Computed values

monoclinic aluminum orthovanadate (space group P2/c, #13) | r2SCAN | lowest optical phonon at the zone centre (negative if imaginary) 127.1 cm⁻¹ | mean electronic relative permittivity 6.269 | long-wavelength refractive index (mean over directions) 2.504
tetragonal V7Ir (space group I4/mmm, #139) | PBEsol | volume 12.9 Å³/atom